Simulation summary

Compound; Symmetry; System; Theory; Remark; Result
Si on C's site near the interface of SiO2 on 4H-SiC(11-20); -; 2.0 Å into the 4H-SiC from interface 1, at a site bonded to 4 Si; r²SCAN; "one site in one model; one charge is only metastable; includes a wider rearrangement of the stack; the same calculation in HSE06 missed its lab check"; "(0/-1) charge transition level above the VBM of 4H-SiC 2.72 eV; (-1/-2) charge transition level above the VBM of 4H-SiC 3.04 eV"
germanium; -; B at a substitutional site paired with S at a substitutional site (B_Ge–S_Ge), at the measured lattice, charge 0, spin 1/2, about Cs symmetry, nucleus: Ge with 4 Ge at 2.44 to 2.45 Å, 6.1 Å from the atom with the most spin; r2SCAN on HSE06 geometries; -; integrated spin magnetization in the atom's Voronoi volume 0.026 electrons
amorphous Ga-Zn oxide (Ga:Zn = 1:2); -; "Zn atom (bonded to 4 O; 3.93 Å from the defect) at an O vacancy with one H 2.4 Å away (charge -1; as H on metal; the missing O was bonded to 1 Ga and 3 Zn; the metals nearest to the vacant site are Zn at 1.6 Å, Ga at 1.8 Å, Zn at 2.0 Å, Zn at 2.5 Å and Zn at 3.5 Å)"; r²SCAN; "such values missed their lab check; a learned potential made the glass; metals trap two of the electrons, and in HSE06 such forms are almost never as stable as charge +1"; "⁶⁷Zn NMR quadrupolar coupling parameter C_Q 23.7 MHz; quadrupolar asymmetry parameter ηQ 0.10"
alpha-quartz SiO2; P3221; F on O's site next to Sn on Si's site, net spin 1 μB at charge 0 and 0 μB at charge -1, in a metastable form at charge -1; HISS; "it has rearranged away from the named sites; such values missed their lab check"; "Franck–Condon energy EFC in final charge state 0, from the ground-state geometry of initial charge state -1 1.34 eV; Huang–Rhys factor S for relaxation in charge state 0 from the geometry of charge state -1 63; effective vibrational quantum ħΩ at charge 0 along the generalized coordinate Q between charge states 0 and -1 17 meV; Franck–Condon energy EFC in final charge state -1, from the ground-state geometry of initial charge state 0 1.49 eV; Huang–Rhys factor S for relaxation in charge state -1 from the geometry of charge state 0 59; effective vibrational quantum ħΩ at charge -1 along the generalized coordinate Q between charge states 0 and -1 21 meV"
Ti2AlN; P63/mmc; vacancy-mediated Nb diffusion, substituting for Al, as a complex with a vacant Al site; optB86b-vdW on r2SCAN geometries; not checked against measurements; solute–vacancy binding energy (positive = attractive) 0.01 eV
hydroxylated anatase TiO2(001) with 4.7 terminal OH/nm²; -; "reaction (O)2Ti(NMe2)2* + H2O → (O)2Ti(NMe2)(OH)* + HNMe2 (co-reactant's ligand exchange; following O-H* + Ti(NMe2)4 → O-Ti(NMe2)3* + HNMe2 and then O-H* + O-Ti(NMe2)3* → (O)2Ti(NMe2)2* + HNMe2; the grafted Ti is bonded to two O of the surface), surface cell area 1.28 nm²"; ωB97M-V//r2SCAN+rVV10; "not checked against measurements; the starting fragment isn't quite the equation's"; "E(separated products) − E(separated reactants) -0.25 eV; energy of reaction from isolated reactants to adsorbed products, before any product desorbs -1.24 eV; energy of desorption of the gaseous product 0.99 eV"
Al(CH3)2/Al-terminated Al3Ta(110) with an I precoverage of 5.7 nm⁻²; -; 1.4 nm² surface supercell; RPBE//rev-vdW-DF2; "the same calculation in rev-vdW-DF2 missed its lab check on clean surfaces; an adsorbed state may be short-lived"; ΔEf (vs. Al(s), CH4(g), H2(g)) 0.76 eV
ordered In0.125Al0.875N; Cm; B-on-In substitution (B_In), alloy with ordered site occupancies; DD-RSH-CAM; -; highest stable charge state 1 e